Task: estimate the r2SCAN on r2SCAN+rVV10 geometries result for a C atom (bonded to O and 2 C; one of 2 alike) of intact adsorbed acetylacetone (enol) on clean Cu2O(111) surface (0.81 nm⁻² coverage) (remark: another termination may be more stable; the surface is metastable, as it has a lower form; includes a rearrangement of the slab; less sure, as electrons probably drifted into a level that the hole pulls down).
Answer: Bader charge of C (with the core hole, counting its charge) -0.36 e and adsorbate's gain of Bader electrons with the core hole (which overstates the charge transfer) 0.63

Q: What does r2SCAN+rVV10//rev-vdW-DF2 give for AlH3(N(CH3)3) adsorbed on Mo(110) precovered with 2.3 (Cp) per nm² (surface cell area 1.75 nm²) (remark: the same calculation in rev-vdW-DF2 missed its lab check on clean surfaces; it may split as it lands)?
A: The adsorption energy (negative if bound) is -3.65 eV.

Q: What does r2SCAN+rVV10 give for the reaction H2O(g) → O(surface) + H2(g) on Ge(110) whose top Ge atoms each carry one H, after 17.7 O per nm² have adsorbed (1.36 nm² surface cell) (remark: this method missed its lab check on metals; a rebuilt layer, which a real surface needn't reach)?
A: The mean reaction energy (from zero up to this coverage) is -0.27 eV.

Task: estimate the r2SCAN result for cubic SrTiO3 (Pm-3m) with Sb on 3.7% of the Ti sites (6.2×10²⁰ cm⁻³) (periodic array of neutral dopants, at the undoped r2SCAN lattice, site symmetry m-3m) (remark: not checked against measurements; forms that distort the whole host were lower).
Answer: mean nearest-neighbor distance of Sb 1.953 Å, displacement of Sb from the lattice site 0.00 Å and mean nearest-neighbor distance of the replaced atom in the undoped host 1.953 Å